{"formula": "orthorhombic BaPtAu₄", "sg": "Cmmm", "case": "at 4 GPa", "xc": "WC", "electronic density of states near the Fermi level (within about 0.2 eV) [states/eV per atom]": 0.285}
{"formula": "tetragonal TiPS", "sg": "P4/nmm", "xc": "PBEsol", "cell volume per atom [A^3/atom]": 14.3}
{"formula": "tetragonal TiRuAu₂", "sg": "P4/mmm", "xc": "LDA", "formation energy from the elements [eV atom⁻¹]": -0.31}
{"formula": "monoclinic Li₂CS₃", "sg": "P2₁/m", "xc": "rVV10", "bulk modulus B0 [GPa]": 26}
{"formula": "monoclinic FrKBrCl", "sg": "P2/m", "xc": "HSE06", "enthalpy of mixing ΔH_mix from the R-3m end members FrKCl₂ and FrKBr₂ [meV per atom]": 7.640}
{"formula": "BaCuAl6", "sg": "P4/mmm", "xc": "PBEsol", "intrinsic resistivity at 300 K [μΩ cm]": 15.5}
{"formula": "Au2Sc2SeS3", "sg": "Cm", "xc": "LDA", "orientationally averaged effective hole mass (harmonic average) [m_0]": 0.843}
{"formula": "tetragonal Cs₂CdO₂", "sg": "I4/mmm", "case": "on the lattice of Rb2CdO2", "xc": "LDA", "calculated smallest valence-to-conduction band gap at the same k-point [eV]": 2.017}
{"formula": "NiSbTe", "sg": "P3m1", "xc": "BEEF-vdW", "remark": "without LO-TO splitting", "highest Γ-point phonon frequency [1/cm]": 209}
{"formula": "Mg3La", "sg": "Fm-3m", "xc": "PET-OMAD-S (machine-learned potential)", "vL (polycrystal) [km s⁻¹]": 4.129, "polycrystalline transverse sound velocity [km s⁻¹]": 2.263, "θD from the mean sound velocity [K]": 253.6}
{"formula": "rhombohedral Ba₂Pt₂Zn", "sg": "R-3m", "xc": "HSE06", "calculated band gap Eg [eV]": 0.00}
{"formula": "BaAu2SnTe4", "sg": "I222", "xc": "HSE06", "calculated smallest valence-to-conduction band gap at the same k-point [eV]": 0.869}